| Formula | Space group | Method | Remark | Formation energy referenced to the P312 phases of LiSrCuF₆ and LiSrCuCl₆ [meV/atom] |
|---|---|---|---|---|
| triclinic LiSrCuCl₅F | P1 | TM | doubtful: it includes the strain energy of another functional's geometry | -17.29 |